Simulation summary

* wurtzite GaN, complex of a missing nitrogen atom and a scandium-for-gallium substitution, charge -1, spin 1, about Cs symmetry, nucleus: Ga with 3 N at 1.99 to 2.01 Å, 2.89 Å from the atom with the most spin, mean of 2 alike: DD-PBE0 on HSE06 geometries (remark: the ground state is unsure; the isotropic part lacks core polarization) ⁶⁹Ga isotropic hyperfine coupling 709 MHz, Ga-69 dipolar hyperfine constant A_dip (A∥ = A_iso + 2A_dip) 23.2 MHz